Computed values

crystal	space group	system	method	result
Mo3WS4Se4	R3m	P substituting for Se (next to 3 Mo), 1 in 8	r2SCAN+D3(BJ)	a-axis lattice constant 6.488 Å; lattice parameter c 18.47 Å; average distance from the impurity site to the 3 nearest atoms 2.405 Å; volumetric strain based on volume per atom -1.877 %
ordered Hf0.25Zr0.75O2	Amm2	Y at the Zr position (site 1 of 2), on 1 of 6 sublattice sites	PBE	a-axis lattice constant 3.672 Å; b lattice parameter 7.299 Å; lattice parameter c 10.49 Å; average distance from the impurity site to the 4 nearest atoms 2.283 Å; volumetric strain based on volume per atom 1.998 %